When Ge2S3H2 [R-3] (under 1.5 GPa) is calculated with r2SCAN+D3(BJ), the volume is 18.7 Å³/atom.